First-principles data

crystal  system  functional  remark  result
near-interface Ge vacancy in HfO<sub>2</sub>/Ge(001)  1.8 Å into the Ge from interface 1, the upper (001) face of Ge against HfO2, at a site bonded to 4 Ge  hybrid DFT (HSE06)  one site in one model; one charge is only metastable; includes a wider rearrangement of the stack; not converged with the cell's size; this method missed its lab check  transition level above valence band of Ge (+1/0) 2.02 eV; transition level below conduction band of Ge (+1/0) -1.35 eV; transition level above valence band of amorphous HfO2 (+1/0) 3.88 eV; transition level below conduction band of amorphous HfO2 (+1/0) 1.67 eV; transition level above valence band of Ge (-2/-3) 2.07 eV; transition level below conduction band of Ge (-2/-3) -1.41 eV
H added to a regular Ge-Ge bond near the nitridated GeO<sub>2</sub>/Ge(001) interface  1.1 Å into the Ge from interface 2  TASK  one site in one model; a metastable level in HSE06; the passivant doesn't stay bonded at the defect; the defect moves or rebonds away from this site; its depth differs with its charge; the same calculation in HSE06 missed its lab check  transition level above valence band of Ge (0/-1) 0.21 eV